First-principles data

crystal	symmetry	system	theory	result
WC (tungsten carbide)	P-6m2, No. 187	He_i, most stable site, He next to 3 W and 6 C	r2SCAN meta-GGA	closest He-W contact 1.83 angstrom; closest He-C contact 2.22 angstrom; distance from He to the nearest ideal W lattice site 1.68 angstrom
W (tungsten)	Pm-3n, No. 223	He_i, another low site, He next to 4 W, 1.79 Å from the nearest ideal W site	r2SCAN meta-GGA	closest He-W contact 1.95 angstrom